{"compound": "NaSbSe2", "space_group": "#166", "method": "Hartree-Fock", "volume [Å³/atom]": 27.8}